{"compound": "SnSiO4", "space_group": "C2", "method": "PBE+D3", "energy of formation [eV/atom]": -1.91}
{"compound": "tetragonal ordered Hf0.75Zr0.25O2", "space_group": "I-42m", "method": "revPBE", "remark": "doubtful: it includes the strain energy of another functional's geometry", "energy of formation [eV/atom]": -3.35}
{"compound": "monoclinic LiAg3Se2 (lithium silver selenide)", "space_group": "C2/m", "method": "PBE+D3", "remark": "doubtful: it includes the strain energy of another functional's geometry", "energy of formation [eV/atom]": -0.31}
{"compound": "ordered GeTe0.25Se0.75", "system": "two-dimensional crystal", "method": "PBE", "energy of formation [eV/atom]": -0.16}
{"compound": "Nb3Co8", "space_group": "C2/m", "method": "PBE", "energy of formation [eV/atom]": -0.09}
{"compound": "trigonal Au-Cu-Sn-Bi compound AuCuSnBi", "space_group": "P3m1", "method": "PBEsol", "energy of formation [eV/atom]": -0.06}
{"compound": "3R-molybdenum(IV) telluride", "system": "two-dimensional crystal, 1L nanosheet", "method": "LDA", "energy of formation [eV/atom]": -0.26}
{"compound": "zircon (ZrSiO4)", "method": "LAK", "remark": "doubtful: it includes the strain energy of another functional's geometry", "energy of formation [eV/atom]": -3.48, "observed": "formation enthalpy -2033.4 kJ/mol, or -3.5125 eV/atom (zircon)"}
{"compound": "trigonal Pd-Ni-Bi compound PdNiBi2", "space_group": "P-3m1", "method": "PET-OMat-S (machine-learned potential)", "energy of formation [eV/atom]": -0.15}
{"compound": "W3Se4S2", "system": "two-dimensional crystal", "method": "SCAN", "energy of formation [eV/atom]": -0.62}
{"compound": "BaSnS2", "space_group": "P21/c", "method": "PBEsol", "energy of formation [eV/atom]": -1.34}
{"compound": "hexagonal Ca3Ag3SbPAs", "space_group": "P-6", "method": "PET-OMAD-S+D3(BJ) (machine-learned potential)", "energy of formation [eV/atom]": -0.80}
{"compound": "triclinic TlTiAsSe5", "space_group": "P-1", "method": "PBE", "energy of formation [eV/atom]": -0.50}
{"compound": "AlBN2", "space_group": "Pmn21", "method": "PBE", "remark": "doubtful: it includes the strain energy of another functional's geometry", "energy of formation [eV/atom]": -1.00}
{"compound": "trigonal MoSeTe", "space_group": "P-3m1", "method": "PET-OMat-S+D3(BJ) (machine-learned potential)", "energy of formation [eV/atom]": -0.46}
{"compound": "cubic ordered Sn0.75Si0.25C", "space_group": "P-43m", "method": "PBEsol+D3(BJ)", "energy of formation [eV/atom]": 0.57}
{"compound": "SrFCl", "space_group": "P63/mmc", "method": "PBEsol", "energy of formation [eV/atom]": -3.25}
{"compound": "monoclinic ordered Hf0.5Zr0.5GeO4", "space_group": "Pm", "method": "WC", "energy of formation [eV/atom]": -2.54}
{"compound": "α-Si3N4", "space_group": "P31c", "method": "revTPSS", "remark": "doubtful: it includes the strain energy of another functional's geometry", "energy of formation [eV/atom]": -1.16, "observed": "formation enthalpy -828.9 kJ/mol (α)"}
{"compound": "orthorhombic Ru-Ni compound RuNi3", "space_group": "Pmmn", "method": "PBE", "remark": "doubtful: it includes the strain energy of another functional's geometry", "energy of formation [eV/atom]": 0.13}
{"compound": "rhombohedral Cd5Zn2S7 (cadmium zinc sulfide)", "space_group": "R3m", "method": "MACE-MPA-0 (machine-learned potential)", "energy of formation [eV/atom]": -0.67}
{"compound": "monoclinic ordered PbGeTe0.5Se1.5", "space_group": "Cm", "method": "PBE", "energy of formation [eV/atom]": -0.34}
{"compound": "RbGeCl3", "space_group": "P21/m", "method": "PBEsol", "energy of formation [eV/atom]": -1.37}
{"compound": "monoclinic In3PAsSb", "space_group": "Cm", "method": "r2SCAN", "energy of formation [eV/atom]": -0.31}
{"compound": "trigonal BiTeI (bismuth telluride iodide)", "space_group": "P3m1", "system": "two-dimensional crystal, 1L nanosheet", "method": "PBE+D4", "energy of formation [eV/atom]": -0.41}
{"compound": "hexagonal Ca4As2Se", "space_group": "P-6m2", "method": "SevenNet-0 (machine-learned potential)", "energy of formation [eV/atom]": -1.27}
{"compound": "thortveitite-type scandium pyrosilicate", "method": "PBE", "energy of formation [eV/atom]": -3.17}
{"compound": "monoclinic Ag-In compound AgIn", "space_group": "Pm", "method": "PBEsol", "energy of formation [eV/atom]": -0.01}
{"compound": "monoclinic ScTaO4 (scandium orthotantalate)", "space_group": "C2/c", "method": "r2SCAN", "energy of formation [eV/atom]": -3.43}
{"compound": "wurtzite gallium(III) arsenide", "space_group": "P63mc", "method": "PBEsol", "energy of formation [eV/atom]": -0.31, "observed": "GaAs (F-43m): formation enthalpy -71 kJ/mol (298 K)"}
{"compound": "monoclinic Li-Au compound Li2Au5", "space_group": "C2/m", "method": "PET-MAD-S 1.6 (machine-learned potential)", "energy of formation [eV/atom]": -0.30}
{"compound": "rhombohedral ZnSiN2 (zinc silicon nitride)", "space_group": "R-3m", "method": "PET-OMat-S (machine-learned potential)", "energy of formation [eV/atom]": -0.37}